Crystal; Method; Remark; Reaction energy (each species adsorbed separately) [eV]
the reaction cyclo[C(CHC)CHCHCHCH]* + O* → cyclo[C(CHC)CCHCHCH]* + OH* on Ru(0001); RPBE//rev-vdW-DF2; not checked against measurements; 1.30